rutile (TiO2), Fe incorporated on the Ti sublattice (Fe_Ti), charge 0, spin 2, about D2h symmetry, nucleus: O with 3 Ti at 1.95 to 1.96 Å, 4.54 Å from the atom with the most spin, mean of 2 alike | hybrid DFT (HSE06) | ¹⁷O A-tensor eigenvalue of smallest magnitude -0.16 MHz | ¹⁷O HFC principal value Aii (second largest in magnitude) -0.22 MHz | ¹⁷O HFC principal value Aii (greatest in magnitude) -0.85 MHz | core-polarization contribution to the ¹⁷O isotropic hyperfine coupling constant 0.05 MHz